DFT results

- polar orthorhombic ZrO2 (space group 29) with cation-site Gd at 6.25% and compensating O vacancies on 1.56% of the O sublattice, (001) film at +2% biaxial strain, one quasi-random Zr30Gd2O63 cell, uniform polarization reversal with oxygen crossing the cation planes, through Pbcm: HSE06 on r2SCAN+rVV10 geometries (remark: 4f levels left out) computed band gap (at the transition state) 4.36 eV
- amorphous InGaZnO4, 12 O atoms (those within 4 Å of the defect) at an O vacancy (charge +2; the missing O was bonded to 2 In and 1 Ga; nearest metals In at 2.3 Å, In at 2.5 Å, Ga at 3.0 Å, In at 3.2 Å and Ga at 3.4 Å): r2SCAN (remark: not checked against measurements; a learned potential made the glass; without the cell's charged background, about 0.2 eV higher per unit of positive charge) mean initial-state O 1s binding-energy shift (relative to the same atoms without the defect) 0.29 eV
- the gas-phase dissociation SnCl3Br → SnCl3 + Br: CCSD(T)//ωB97X-D3(BJ) (remark: not checked against measurements) bond dissociation energy at 0 K 3.05 eV
- amorphous In-Zn-O with In:Zn = 1:3, Zn atom (bonded to 4 O; 3.11 Å from the defect) at interstitial H (charge -1; as a hydroxyl; nearest metals Zn at 2.0 Å, Zn at 2.2 Å, Zn at 2.6 Å, In at 2.6 Å and Zn at 2.7 Å): LAK on r2SCAN geometries (remark: such values missed their lab check; a learned potential made the glass; it may ionize in a larger cell; metals trap two of the electrons, and in HSE06 such forms are almost never as stable as charge +1) quadrupole coupling C_Q of ⁶⁷Zn -11.9 MHz
- bare Rh(111), O atom (in O3Ru; bonded to Ru) of reacted RuO4 (split into O3Ru (on Rh) and O (on Rh)), coverage 1.01 per nm²: RPBE ΔSCF on r2SCAN+rVV10 geometries (remark: not checked against measurements; other products may be lower) core-level O 1s binding-energy shift (relative to O bonded to Ru in gaseous RuO4, after adding the adsorbate-free surface's work function) -4.84 eV
- a-SiO2 with an OH site density of 4.1 sites/nm², (ethylcyclopentadienyl)(pyrrolyl)ruthenium adsorbed on a full inhibitor layer of acetic acid (bound by AcOH + OH* → C2H3O2* + H2O; 3.4 per nm²), less one molecule per cell,, 1.45 nm² cell, gas at 10 Pa: transition-state theory on rev-vdW-DF2//r2SCAN+rVV10 (remark: not checked against measurements; one patch of a glass that a learned potential made; the slab has a lower form; with estimated vibrations) log10 of the equilibrium fractional coverage by the intact molecule, ignoring reactions (250 °C) -5.0
- cluster of 2 Al atoms on Pt(111), lowest form found, unreacted with the surface: r2SCAN+rVV10 (remark: this method missed its lab check; the program warned about an electronic state) binding energy per atom against isolated adatoms (positive if bound) -0.06 eV, energy to detach one atom as an isolated adatom -0.12 eV, energy per atom relative to the bulk metal -1.48 eV, binding energy per atom against free atoms (positive if bound) 5.22 eV
- chlorinated monoclinic HfO2(-111), with 2.3 terminal Cl and 6.9 bridging Cl per nm², surface Hf atom (bonded to 5 O and 2 Cl; 2.3 Å below the surface's top heavy atom; one of 3 alike): r2SCAN+rVV10 shortest bond length Hf-O 1.98 Å, longest bond length Hf-O 2.31 Å, shortest bond length Hf-Cl 2.42 Å, longest bond length Hf-Cl 2.73 Å
- RuSi [Pm-3m], in tension along [111], other stresses relaxed: r2SCAN (remark: past the first instability in r2SCAN) stiffness of the softest long-wavelength acoustic wave (at 10% tensile strain) 60.8 GPa, stiffness of the softest long-wavelength acoustic wave (at 17.5% tensile strain) 24.1 GPa
- rocksalt-structured Al0.67Sc0.33N with substitutional Gd at a cation fraction of 16.7%, stress-free, one quasi-random Al24Sc16Gd8N48 cell: r2SCAN (remark: not checked against measurements) lattice constant a 4.424 Å
- monoclinic ZrO2 of space group P21/c doped with Y (6.25% of cation sites) and Ce (3.12% of cation sites), compensated by vacancies on 1.56% of O sites, stress-free, one quasi-random Zr29Y2CeO63 cell: r2SCAN+rVV10 (remark: not checked against measurements) computed band gap (counting any defect levels) 2.14 eV
- otherwise saturated H/Si(110) surface, reaction Si2H5* + H* → SiH2* + SiH4(g) (elimination from an adsorbed fragment; the group's SiH3 leaves with the other site's H, and its Si atom bonds to that site) at two bonded surface atoms (Ge-Si2H5 and Ge-H), 1.25 nm² cell: r2SCAN+rVV10 (remark: its k-points omit Γ, so the gap may be too wide) lowest unoccupied level of the slab (after the step, with any gaseous product gone, relative to vacuum) -3.18 eV